At the PBEsol on HSE06 geometries level, a Ba atom occupying a Hf lattice site (BaHf) in monoclinic HfO2 (charge -1, spin 1/2, about C1 symmetry, nucleus: Hf with 7 O at 2.00 to 2.75 Å, 2.75 Å from the atom with the most spin) (remark: this charge is never the stable one) shows a site spin magnetisation (Voronoi-cell integration) of -0.005 electrons.
According to DD-PBE0 on HSE06 geometries, a P–vacancy defect pair (PSi–VSi) in beta-SiC (3C polytype, charge -1, spin 1, about Cs symmetry, nucleus: P with 4 C at 1.70 to 1.85 Å, part of the defect, 3.71 Å from the atom with the most spin) has a site spin magnetisation (Voronoi-cell integration) of -0.001 electrons.